DFT results

α-cristobalite SiO2(101) with 4.9 Q3 silanols (single Si-OH) per nm², reaction O-SiH(NMe2)2* → O-SiH2(NMe2)* + MeN=CH2 (β-hydride elimination; following O-H* + SiH(NMe2)3 → O-SiH(NMe2)2* + HNMe2; the grafted Si is bonded to one O of the surface), A = 1.63 nm² per surface cell
functional: transition-state theory on r2SCAN+rVV10
remark: not checked against measurements; a lower path may exist
lg(k/s⁻¹) at 100 °C: -27.1
lg(k/s⁻¹) at 200 °C: -18.8
lg(k/s⁻¹) at 300 °C: -13.4
lg(k/s⁻¹) at 400 °C: -9.5

clean 2×1 surface of pseudomorphic Si0.5Ge0.5(001) with the Si in-plane lattice parameter (in-plane strain −2.0%), reaction BH3(g) → BH2* + H* (dissociative adsorption) at the two atoms of one dimer (bare Ge and bare Ge), A = 2.36 nm² per surface cell
functional: transition-state theory on RPBE//r2SCAN+rVV10
remark: r2SCAN+rVV10 missed its lab check on barriers; one random arrangement of the alloy
base-10 logarithm of the rate constant (s⁻¹) at 400 °C, with the adsorbed state as the initial state: 11.7
base-10 logarithm of the rate constant (s⁻¹) at 600 °C, with the adsorbed state as the initial state: 12.1
base-10 logarithm of the rate constant (s⁻¹) at 800 °C, with the adsorbed state as the initial state: 12.3
base-10 logarithm of the rate constant (s⁻¹) at 1000 °C, with the adsorbed state as the initial state: 12.4